the thallium mercury palladium fluoride Tl2HgPdF6 (space group C2/m, No. 12) was studied in r²SCAN, where its net spin moment equals 0.00 μ_B/atom.
Within r²SCAN+rVV10, the rubidium palladium chloride Rb5Pd2Cl9 (space group P2/m, No. 10) is found to have a net spin moment of 0.00 μ_B/atom.
Within r²SCAN+rVV10, InGeTe3 (space group R-3) is found to have a net spin moment of 0.00 μ_B/atom.
caesium hexafluoroantimonate (space group F-43m, No. 216) was studied in PBE0, where its net spin moment equals 0.00 μ_B/atom.
Experimentally, BiFeO3 (perovskite) has a saturation moment per atom of 0.01 μB (in a saturating field, 5 K, weak ferromagnetism of canted antiferromagnet, epitaxial film, SQUID magnetometry). beta-BFO was studied in r²SCAN+U, where its net spin moment equals 0.00 μ_B/atom.
Within r²SCAN, the barium zinc germanide BaZn2Ge2 (space group I4/mmm, No. 139) is found to have a net spin moment of 0.00 μ_B/atom.
Within r²SCAN+rVV10, CaSb2O4 (space group R-3m, No. 166) is found to have a net spin moment of 0.00 μ_B/atom.
LuB2C4 (space group Cmmm) was studied in r²SCAN, where its net spin moment equals 0.00 μ_B/atom.
LaSeBr (space group Pnma, No. 62) was studied in PBE, where its net spin moment equals 0.00 μ_B/atom.
the sodium barium rhenium oxide NaBa2ReO6 (space group R-3, No. 148) was studied in PBE, where its net spin moment equals 0.00 μ_B/atom.
the aluminum molybdenum chloride AlMoCl6 (space group C2/m, No. 12) was studied in r²SCAN+rVV10, where its net spin moment equals 0.00 μ_B/atom.
Within r²SCAN+U, Li4CoSnO6 (space group C2) is found to have a net spin moment of 0.00 μ_B/atom.